DFT results

1. BaTeSe (#44): r²SCAN+rVV10 theoretical band gap including spin-orbit coupling 0.00 eV
2. La2SiTe (#166): HSE theoretical band gap including spin-orbit coupling 0.00 eV
3. HfCoP (Pnma): HSE theoretical band gap including spin-orbit coupling 0.00 eV
4. Hf2TiNbC4 (#10): r²SCAN theoretical band gap including spin-orbit coupling 0.00 eV